Computed values

1. ScTaC2 in I41/amd: DFT-r2SCAN phonon-limited resistivity at 300 K 23.5 μΩ cm